According to r²SCAN+rVV10, BiHfS₃ (Pnma) has a DOS at EF with SOC of 0.34 per eV per atom.

At the DFT-r2SCAN level, ScPtGe (P-62m) shows a DOS at EF with SOC of 0.26 per eV per atom.

At the DFT-r2SCAN level, RhPt8Al2 (C2/m) shows a DOS at EF with SOC of 0.85 per eV per atom and a binding energy per atom relative to free atoms (SOC included) of 5.34 eV atom⁻¹.

At the DFT-r2SCAN level, SrPt₂AlGe (P4/nmm) shows a DOS at EF with SOC of 0.56 per eV per atom.